DFT results

1. hydroxylated wurtzite ZnO(0001) (5.6 bridging OH/nm²), Si atom (in Cl3Si; bonded to 3 Cl, and to O of the surface) of reacted SiCl4 (split into Cl3Si (on O) and Cl (on Zn)), adsorbed at an areal density of 0.92/nm²: r²SCAN ΔSCF on r²SCAN+rVV10 geometries (remark: not checked against measurements; the slab has an unscreened polarization field; other products may be lower) silicon 2p3/2 core-electron binding energy shift (ΔCEBE) from Si bonded to 4 Cl in gaseous SiCl4 -3.72 eV, Si 2p3/2 CLS in the initial-state approximation, relative to Si bonded to 4 Cl in an isolated SiCl4 molecule -2.67 eV, final-state effect on the Si 2p3/2 core-electron binding energy shift from Si bonded to 4 Cl in gaseous SiCl4 -1.05 eV
2. Mo(110) with half a monolayer of O adsorbed at three-fold hollows in a (2×1) pattern, Si atom (in Cl3Si; bonded to 3 Cl, and to O of the surface) of reacted SiCl4 (split into Cl3Si (on O) and Cl (on Mo)), adsorbed at an areal density of 0.89/nm²: RPBE ΔSCF on r²SCAN+rVV10 geometries (remark: not checked against measurements; other products may be lower) shift in Si 2p3/2 core ionisation energy (binding energy plus adsorbate-free surface work function) relative to silicon attached to 4 Cl in SiCl4 gas -1.82 eV
3. pristine (-111) facet of m-HfO2, Si atom (in SiH3; bonded to 3 H, and to 2 Hf of the surface) of reacted Si2H6 (split into SiH3 (on O) and SiH3 (on Hf)), adsorbed at an areal density of 0.76/nm²: PBEsol ΔSCF on r²SCAN+rVV10 geometries (remark: not checked against measurements; other products may be lower) Si 2p3/2 binding energy shift relative to Si bonded to 3 H and Si in gas-phase Si2H6 -2.05 eV
4. (101) surface of α-cristobalite SiO2 with a single-silanol density of 4.9 nm⁻², Si atom (in C2H6O2Si; bonded to 2 O, and to O of the surface) of the adsorbed product of the step O-Si(nPr)(OMe)2* + H → O-Si(OMe)2* + C3H8 (earlier: Si(nPr)(OMe)3 binds at O-H and loses OMe as MeOH), adsorbed at an areal density of 0.61/nm²: HSE06 ΔSCF on r²SCAN+rVV10 geometries (remark: not checked against measurements; the product may have lower forms) core-level Si 2p3/2 binding-energy shift (relative to Si bonded to 3 O and C in gaseous Si(nPr)(OMe)3) 1.27 eV